First-principles data

| crystal | method | shortest C-Ru distance (adsorbate C, surface Ru) [Å] | shortest H-Ru distance (adsorbate H, surface Ru) [Å] | shortest N-Ru distance (adsorbate N, surface Ru) [Å] | C–H bond length in the adsorbate [Å] | C–N bond length in the adsorbate [Å] | N–H bond length in the adsorbate [Å] |
|---|---|---|---|---|---|---|---|
| CHNH(ads) on Ru(10-15) | rev-vdW-DF2 | 2.10 | 1.93 | 2.12 | 1.18 | 1.42 | 1.03 |